PBEsol+D3 predicts that the neutral nitrogen self-interstitial (N_i) in InGaN2 (#156) (relative to the pure elements, supercell of 36 atoms) (remark: doubtful: it includes the strain energy of another functional's geometry) has a ΔE_f of 2.81 eV. r2SCAN gives Hf substituting for Zr in Zr3Ge3N8 (R3) (1 in 6) a theoretical largest eigenvalue gap in the neighborhood of the Fermi level of 2.705 eV and a theoretical occupied-unoccupied gap of 2.705 eV. PBE+D3(BJ) predicts that a two-dimensional (2D) nanosheet of molybdenum ditelluride (MoTe2) (#11) (N = 2 layers) (remark: doubtful) has a mean density of states in a window of roughly ±0.2 eV centred on E_F of 0.304 states/eV per atom. PBE0@PBE gives AlB2P3 (110) (#36) (d_slab = 5.2 Å) an ionization potential (IP) of 6.28 eV. MACE-MPA-0 (machine-learned potential) gives Ga8PN5As2 (#44) a V/N of 15.5 Å³/atom. LDA gives a sheet of WMoSe4 (Pmma) (1 layer) (remark: doubtful: it includes the strain energy of another functional's geometry) a formation energy from the elements of -0.62 eV per atom. PET-OMAD-S+D3(BJ) (machine-learned potential) gives InGa2Al3Sb6 (100) (#5) (d_slab = 20.0 Å) an E_surf of 0.80 J m⁻². r2SCAN gives a two-dimensional (2D) nanosheet of Mo4Se5S3 (remark: doubtful) an ionization potential (IP) of 5.60 eV. PBE predicts that the (110) surface of BaMg2N2 (P2/m) (5.4 Å film) has a mean density of states in a window of roughly ±0.2 eV centred on E_F of 0.118 states/eV per atom. HSE06@PBE gives a neutral antimony vacancy defect (Vac_Sb) in pyrochlore sodium antimonate (simulation box of 40 atoms) (remark: doubtful) a theoretical largest eigenvalue gap in the neighborhood of the Fermi level of 1.335 eV. In experiments on undoped NaSbO3 (ilmenite, R-3), the band gap is 3.6 eV. PBE+D2 predicts that GeSb2Se4 (#160) (remark: doubtful: the gap is so narrow that the bands may be inverted) has a directional harmonic mean hole mass ⟨1/m_h*⟩⁻¹ of 0.148 m_e. optB88-vdW predicts that a phosphorus-for-selenium substitution (P_Se) (next to 3 Cu and 1 Zn) in CuZnSe2 (#160) (7.14% P-doped) has a mean density of states in a window of roughly ±0.4 eV centred on E_F of 0.522 states/eV per atom. r2SCAN+SOC gives InGaSe2 (R3m) an electron effective mass m* of 0.11 m_e. HSE06@PBE predicts that the (0001) surface plane of akimotoite (magnesium metasilicate) (d_slab = 9.1 Å) has a theoretical min. direct gap of 5.513 eV. Experimentally, bulk MgSiO3 (enstatite, Pbca) has a band gap of 8.8 eV (300 K, normal-incidence specular reflectance). SevenNet-l3i5 (machine-learned potential) gives Ta2MoCN2 (010) (#38) (d_slab = 9.1 Å) an E_surf of 2.58 J m⁻². r2SCAN+rVV10 predicts that a two-dimensional (2D) nanosheet of germanium phosphide (GeP) (#12) (1-layer) has a CBM depth below vacuum of 3.92 eV.